Calculated properties

According to r2SCAN, Se3 Ti8 (C2/m) has a shortest Ti–Se bond length of 2.54 Å.